Calculated properties

Formula; Symmetry; Case; Theory; Remark; Solute-vacancy binding energy (positive if they attract) [eV]
intermetallic ScAl; Pm-3m; vacancy-mediated migration of Ru, occupying the Al lattice site, associated with a missing Al atom; RPBE on r2SCAN geometries; not checked against measurements; 0.12
intermetallic Ru2Al3; I4/mmm; vacancy-mediated migration of Ge, begun from Ge on an Ru site and an Ru vacancy, lowest pair configuration with Ge relocated to an Al site; r2SCAN meta-GGA; "not checked against measurements; the host rearranges differently round the pair and the lone vacancy"; 0.73
TaB2; P6/mmm; V migration by the vacancy mechanism, on Ta's site, paired with a vacancy of Ta; RPBE on r2SCAN geometries; not checked against measurements; -0.03
platinum dialuminide (PtAl2); Fm-3m; vacancy-mediated migration of Y, occupying the Al lattice site, associated with a missing Al atom; RPBE on r2SCAN geometries; "not checked against measurements; may not be converged with the cell's size"; 0.62
intermetallic IrAl; Pm-3m; vacancy-mediated migration of Ru, begun from Ru on an Al site and an Al vacancy, lowest pair configuration with Ru relocated to an Ir site; optB86b-vdW on r2SCAN geometries; "not checked against measurements; the host rearranges differently round the pair and the lone vacancy"; 0.05
niobium disilicide (NbSi2); P6222; vacancy-mediated migration of Sb, occupying the Si lattice site, associated with a missing Si atom; optB86b-vdW on r2SCAN geometries; not checked against measurements; 0.63